{"formula": "Mn6BeB2H", "sg": "Fmmm", "xc": "r²SCAN", "total magnetic moment per atom [μ_B/atom]": 0.00}
{"formula": "4H-cadmium iodide", "sg": "P6₃mc, No. 186", "xc": "r2SCAN+D4", "total magnetic moment per atom [μ_B/atom]": 0.00}
{"formula": "TiAu₂Zn", "sg": "Fm3̄m, No. 225", "xc": "r²SCAN", "total magnetic moment per atom [μ_B/atom]": 0.00}
{"formula": "NiSn₃", "sg": "Cmce, No. 64", "xc": "r²SCAN", "total magnetic moment per atom [μ_B/atom]": 0.00}
{"formula": "Li₂CrMoS₄", "sg": "P2/c, No. 13", "xc": "r²SCAN", "total magnetic moment per atom [μ_B/atom]": 0.00}
{"formula": "Cs₄Au₂O", "sg": "C2/m, No. 12", "xc": "r²SCAN", "total magnetic moment per atom [μ_B/atom]": 0.00}
{"formula": "strontium pyroborate", "sg": "P1̄, No. 2", "xc": "r²SCAN", "total magnetic moment per atom [μ_B/atom]": 0.00}
{"formula": "ThFe₂P₂", "sg": "I4/mmm, No. 139", "xc": "GGA-PBE", "total magnetic moment per atom [μ_B/atom]": 0.00}